First-principles data

| Formula | System | Method | Electron-phonon coupling constant λ | Electrons' mean free path at 300 K [nm] | measured |
|---|---|---|---|---|---|
| elemental silver | at 5 GPa | r²SCAN | 0.118 | 58.00 | Ag (Fm-3m) at ambient pressure: electron–phonon coupling constant 0.11 (tunnelling) |